First-principles data

pristine (010) facet of Pnma NiSi (smallest lattice constant b), C atom (bonded to H and 2 C, and to Si of the surface) of intact adsorbed pyridine, at a coverage of 0.89/nm² / RPBE ΔSCF on r²SCAN+rVV10 geometries (remark: not checked against measurements; the thin slab distorts; the surface is metastable, as it has a lower form) / core-level C 1s binding-energy shift (relative to C bonded to H and 2 C in gaseous pyridine, 1.39 and 1.39 Å from its heavy neighbours, after adding the adsorbate-free surface's work function) -1.33 eV
L12 Pt3In (Pm-3m), r2SCAN structure / r²SCAN + Boltzmann transport with a constant mean free path (remark: not checked against measurements) / three-axis average of the transverse orbital MR at a field-mean free path product of 100 T nm 0.67 % / three-axis average of the transverse orbital MR at a field-mean free path product of 1000 T nm 31 % / orbital contribution to the longitudinal magnetoresistance at Bλ = 100 T nm, averaged over x, y and z 0.44 % / orbital contribution to the longitudinal magnetoresistance at Bλ = 1000 T nm, averaged over x, y and z 21 %
initially bare Si0.5Ge0.5(100), with buckled dimers (p(2×2)), after adsorbing 3.3 F per nm², removal of one surface atom as GeF4(g), 1.23 nm² surface cell / r²SCAN+rVV10 (remark: not checked against measurements; an upper bound; one random arrangement of the alloy) / ΔE$_{rem}$ (minimum over sites found, any ligands supplied by the surface) 7.97 eV
Si dangling bond back-bonded to two N and one O near the Si$_4$O$_5$N$_2$/Si(001) interface, 1.9 Å into the amorphous Si4O5N2 from interface 1, total charge 0, reaction: Si-H + NH3 → Si-NH2 + H2 / HISS (remark: one path at one site in one model; a route with other bond changes is lower; an end point may not be fully relaxed; more than one step, with one saddle converged; not checked against measurements) / E$_a$,rev 2.66 eV